crystal, space group, case, method, remark, result, expt.
NaLi3Au4Br8, R-3m, "+2.4% biaxial strain in the (0001) plane, other dimensions held", PBEsol, -, theoretical smallest direct gap 2.599 eV, -
tetragonal Al2SnSe, I-42d, -, PBEsol, -, theoretical smallest direct gap 0.920 eV, -
CaLu2ZrO6, R3, -, HSE06, -, theoretical smallest direct gap 6.284 eV, -
monoclinic Cd3Sn3S4Se2, C2/m, -, mBEEF, -, theoretical smallest direct gap 0.838 eV, -
hedenbergite (CaFeSi2O6), -, without spin polarization, PBEsol, -, theoretical smallest direct gap 0.808 eV, -
tetragonal KTlCl4, I4_1/a, "(100) plane strained biaxially by +4.5%, remaining dimensions unchanged", evGW@r²SCAN, -, theoretical smallest direct gap 6.246 eV, -
tetragonal silicon disulfide, P4_2/nmc, fixed GeS2 cell, B3PW91, -, theoretical smallest direct gap 3.214 eV, -
tetragonal cadmium indium selenide, P-42m, fixed MgIn2Se4 cell, HSE06, -, theoretical smallest direct gap 1.850 eV, "unstrained CdIn2Se4 (α, P-42m): smallest direct gap = 1.64 eV (optical absorption)"
okayamalite (Ca2B2SiO7), -, uniaxially strained by -2% along [100], PBE0, -, theoretical smallest direct gap 8.638 eV, -
Pb3MgS4, Cmmm, -, HSE06, -, theoretical smallest direct gap 0.783 eV; median energy of the optical transitions 4.260 eV, -
orthorhombic Halon 1301, Cmc2_1, -, RS-DDH, -, theoretical smallest direct gap 9.370 eV, -
rhombohedral LaCdPSe, R-3m, fixed LaCdPS cell, HSE06, -, theoretical smallest direct gap 1.226 eV, -
triclinic Ba10N4SeS3, P1, -, TM, -, theoretical smallest direct gap 0.557 eV, -
CBrAs, R3m, "-1.5% biaxial strain in the (0001) plane, other dimensions held", LDA, -, theoretical smallest direct gap 2.305 eV, -
tetragonal KCuSe, P4/nmm, -, r²SCAN, -, theoretical smallest direct gap 0.730 eV, -
monoclinic C15H7Cl2N4O2, P2_1/c, at a pressure of 2 GPa, HSE06+D3(BJ), doubtful: the cell isn't fully relaxed, theoretical smallest direct gap 0.740 eV; hole mass (harmonic mean over directions) 1.183 m_e, -